{"compound": "KBrF₄", "space_group": "I4/mcm", "method": "HSE06 hybrid DFT", "calculated electronic band gap [eV]": 5.1}
{"compound": "Pt₂CuAl₄", "space_group": "R3̄m", "method": "r2SCAN meta-GGA", "net magnetization [Bohr magnetons per atom]": 0.0}